Simulation summary

When ScNi4In in F-43m, no. 216 is calculated with r2SCAN, the total magnetic moment per atom is 0.00 μB/atom.

We ran r2SCAN on Zr2Co in I4/mcm, no. 140 and found that its total magnetic moment per atom is 0.00 μB/atom.

When PdPt8Pb in I4/mmm, no. 139 is calculated with r2SCAN, the total magnetic moment per atom is 0.00 μB/atom.

We ran r2SCAN on FeMoO3(AsO4) in R3, no. 146 and found that its total magnetic moment per atom is 0.00 μB/atom.

When RbNaPtP2 in Cmcm, no. 63 is calculated with PBE, the total magnetic moment per atom is 0.00 μB/atom.

We ran HSEsol on RbCdAs in Cmcm, no. 63 and found that its total magnetic moment per atom is 0.00 μB/atom.

We ran PBE on PbVOF5 in Ima2, no. 46 and found that its total magnetic moment per atom is 0.00 μB/atom.

When Lu2TeO6 in P2_1/c, no. 14 is calculated with r2SCAN+rVV10, the total magnetic moment per atom is 0.00 μB/atom.